| Compound | Case | Functional | Remark | Result |
|---|---|---|---|---|
| a-Si3N4 with 4.3 NH2/nm² and 4.3 NH/nm² | reaction N-H* + MoCl5 → N-MoCl4* + HCl at a full inhibitor layer of phenol (bound by phenol → C6H5O* + H*; 1.7 per nm²), 1.16 nm² cell, gas at 10 Pa | transition-state theory on HSE06-D3(BJ)//r²SCAN+rVV10 | not checked against measurements; its edge-sharing tetrahedra may be unusually reactive; one patch of a glass that a learned potential made; the slab has a lower form; with estimated vibrations | log10 of the net turnover frequency in s⁻¹ at 250 °C, neglecting competing reactions 4.1; log10 of the net turnover frequency in s⁻¹ at 400 °C, neglecting competing reactions 4.0; log10 of the net turnover frequency in s⁻¹ at 550 °C, neglecting competing reactions 3.3 |
| clean molybdenum (110) surface | tris(tert-butoxy)(hydroxy)silane adsorbed on a full inhibitor layer of butanethiol (bound by BuSH → C4H9S* + ½ H2; 5.9 per nm²), less one molecule per cell,, 1.54 nm² cell | transition-state theory on r²SCAN+rVV10 | not checked against measurements; with estimated vibrations | common logarithm of k_des in s⁻¹ for the molecularly adsorbed species leaving intact at 150 °C 11.8 |
| clean ruthenium (0001) surface | reaction C4H7O2* + H2O → nPrCOOH + OH* at a full inhibitor layer of butanoic acid (bound by nPrCOOH → C4H7O2* + ½ H2; 6.3 per nm²), 1.57 nm² cell, gas at 10 Pa | transition-state theory on r²SCAN+rVV10 | this method missed its lab check on layers' densities and losses; the saddle may be that of another motion | log10(k_rev/s⁻¹) at 250 °C 12.7; log10 of the reaction probability at 250 °C -13.0 |
| aminated m-HfO2(001) slab carrying bridge-bonded NH2 (3.8 nm⁻²) and bridge-bonded OH (3.8 nm⁻²) | reaction [C6H6N]* + HfCl4 → Cl* + [C6H6N]HfCl3 at a full inhibitor layer of aniline (bound by aniline + NH2* → C6H6N* + NH3; 3.8 per nm²), 1.06 nm² cell, gas at 10 Pa | transition-state theory on optB88-vdW//r²SCAN+rVV10 | not checked against measurements; in the adsorbed product the ligand only bridges to the surface; the slab has a lower form; with estimated vibrations | Arrhenius desorption energy E_des of the gaseous product, T = 250 °C 1.47 eV; base-10 logarithm of the product desorption rate constant in s⁻¹ at 250 °C 5.1 |
| Si(110), with one H on each top Si atom | reaction Si-H* + Hf(MeCp)2Me(OMe) → Si-Hf(MeCp)2Me* + MeOH (Hf(MeCp)2Me(OMe) = methoxo(methyl)bis(methylcyclopentadienyl)hafnium), 1.25 nm² cell | r²SCAN+rVV10 | this method missed its lab check on barriers; a lower path may exist; the saddle may be that of another motion | reaction barrier from the adsorbed state 2.30 eV; transition-state energy relative to the separated reactants 1.73 eV |
| model native oxide of Mo: a-MoO3, 4.1 OH nm⁻² | reaction O-H* + HfCl4 → O-HfCl3* + HCl at a full inhibitor layer of pyridine (bound by pyridine → C5H4N* + H*; 2.0 per nm²), less one molecule per cell,, 1.46 nm² cell | r²SCAN+rVV10 | not checked against measurements; a structure isn't fully relaxed; one patch of a glass that a learned potential made | ΔE_r for forming the adsorbed products from the non-interacting reactants -1.41 eV |
| clean copper (111) surface | reaction HfCp(NMe2)3 → C11H22HfN3* + H* (by C-H scission; HfCp(NMe2)3 = (cyclopentadienyl)tris(dimethylamido)hafnium) at a full inhibitor layer of butanoic acid (bound by nPrCOOH → C4H7O2* + ½ H2; 6.1 per nm²), less one molecule per cell,, 1.48 nm² cell | r²SCAN+rVV10 | not checked against measurements; a product has no bond to the surface, and might desorb; the inhibitors move aside, over an unknown barrier | ΔE_r for forming the adsorbed products from the non-interacting reactants 0.75 eV |
| amorphous SiO2 with 4.1×10¹⁴ OH/cm² | reaction O-[C3H9Si]* + TiI4 → O-TiI3* + [C3H9Si]I at a full inhibitor layer of (dimethylamino)trimethylsilane (bound by SiMe3(NMe2) + H* → SiC3H9* + C2H7N; 2.8 per nm²), 1.45 nm² cell | optB88-vdW//r²SCAN+rVV10 | not checked against measurements; one patch of a glass that a learned potential made; the slab has a lower form | transition-state energy relative to the separated reactants 1.73 eV; reaction barrier from the adsorbed state 2.37 eV; ΔE_r for forming the adsorbed products from the non-interacting reactants 0.25 eV; ΔE_r for non-interacting reactants going to non-interacting products 0.02 eV |
| Si(110)–H (1 H per top Si) versus amorphous SiO2 with 4.1 OH per square nanometre | initial uptake of Ge2H6 with no inhibitor, precursor at 10 Pa | transition-state theory on ωB97M-V//r²SCAN+rVV10 (no better than guessing on published processes) | r2SCAN+rVV10 missed its lab check on sticking probabilities; first steps on ideal surfaces, not a film's selectivity; one patch of a glass that a learned potential made; the slab has a lower form; this approach missed its lab check on selectivity; uptake on H-terminated Si(110) is rough | log10 of the H/Si(110)-to-SiO2 uptake rate ratio at 400 °C -7.9; log10 of the H/Si(110)-to-SiO2 uptake rate ratio at 500 °C -7.5; log10 of the H/Si(110)-to-SiO2 uptake rate ratio at 600 °C -6.5 |
| clean cobalt (0001) surface | reaction Ru(EtCp)2 → C14H17Ru* + H* (by C-H scission; Ru(EtCp)2 = bis(ethylcyclopentadienyl)ruthenium) at a full inhibitor layer of bis(dimethylamino)dimethylsilane (bound by SiMe2(NMe2)2 → SiC6H17N2* + ½ H2; 0.7 per nm²), 1.47 nm² cell, gas at 10 Pa | transition-state theory on optB88-vdW//r²SCAN+rVV10 | not checked against measurements; the inhibitors move aside, over an unknown barrier; with estimated vibrations | k_B T² d ln k/dT for the reaction from the adsorbed state at 250 °C 0.29 eV; log10(k/s⁻¹) from the adsorbed state at 250 °C 10.3 |
| clean (100)-oriented TiN surface | reaction [CH3O]* + Mo(CO)6 → [CH3O]Mo(CO)5* + CO at a full inhibitor layer of trimethoxy(propyl)silane (bound by Si(nPr)(OMe)3 → SiC5H13O2* + CH3O*; 1.7 per nm²), less one molecule per cell,, 1.78 nm² cell, gas at 10 Pa | transition-state theory on r²SCAN+rVV10 | not checked against measurements; an upper limit; with estimated vibrations | log10 of the reaction probability at 250 °C 0.0 |
| hydroxylated monoclinic ZrO2(-111), with 4.5 bridging OH per nm², carrying the product of Ru(C6H6)(chd) → Ru(C6H6)* + chd | H2 adsorbed, 1.33 nm² cell | r²SCAN+rVV10 | - | difference in cell dipole moment, after minus before adsorption (positive if its positive end points outward) 0.04 e Å; vibrational zero-point term in the adsorption energy 0.10 eV; entropy of adsorption in the harmonic approximation at 250 °C and 1 bar -96 J/(mol K) |